Calculated properties

| Formula | Symmetry | Case | Functional | Remark | Result |
|---|---|---|---|---|---|
| α-quartz SiO2 | P3221 | Cr on Si's site, charge 0, spin 1, about C2 symmetry, nucleus: Cr with 4 O at 1.74 Å, part of the defect and with the most spin | hybrid DFT (HSE06) | not checked against measurements | quadrupole coupling eQVzz/h of ⁵³Cr 2.39 MHz; field-gradient asymmetry η 0.51 |
| InGaZnO4 | #10 | chromium atom occupying a gallium lattice site (CrGa), Ga and Zn ordered in rows, charge 0, spin 3/2, about Cs symmetry, nucleus: Cr with 5 O at 1.90 to 2.04 Å, part of the defect and with the most spin | DD-PBE0 on HSE06 geometries | not checked against measurements | quadrupole coupling eQVzz/h of ⁵³Cr -17.8 MHz |
| β-Ga2O3 | - | chromium atom occupying a gallium lattice site (CrGa), charge +1, spin 1, on the Ga site with 6 O at a mean 2.00 Å, about Cs symmetry, nucleus: Cr with 6 O at 1.85 to 2.02 Å, part of the defect and with the most spin | PBEsol on HSE06 geometries | not checked against measurements | quadrupole coupling eQVzz/h of ⁵³Cr 28.3 MHz |